Computed values

* Sn2Ca (P-3m1, No. 164), under uniaxial strain of +4.5% in the [11-20] direction, other dimensions fixed: GGA-PBEsol uniaxial stress, positive in tension 2.798 GPa
* CuAu-ordered copper aluminum diselenide (P-4m2, No. 115), [110] axis strained uniaxially by +0.8%: vdW-DF-cx uniaxial stress, positive in tension 0.297 GPa
* HgYCsF6 (P312, No. 149), [0001] axis strained uniaxially by -1%: TM uniaxial stress, positive in tension -0.082 GPa
* CaSr2BaSe4 (P2/m, No. 10), under uniaxial strain of -3% in the [100] direction, other dimensions fixed: GGA-PBEsol uniaxial stress, positive in tension -2.595 GPa
* In2YCsI4Br2 (P1, No. 1), [001] axis strained uniaxially by +2%: r²SCAN uniaxial stress, positive in tension 0.109 GPa
* Al4AuPt5Ca2 (Cmmm, No. 65), under uniaxial strain of +1.5% in the [001] direction, other dimensions fixed: r²SCAN uniaxial stress, positive in tension 4.117 GPa
* Ge3N4 (germanium nitride) (P31c, No. 159), under uniaxial strain of +2.4% in the [11-20] direction, other dimensions fixed: r²SCAN uniaxial stress, positive in tension 7.528 GPa
* Cu2TeBr6 (R-3), +1.2% uniaxial strain along [1-100]: HSE06+D3 (remark: doubtful: the cell may not be fully relaxed) uniaxial stress, positive in tension 0.520 GPa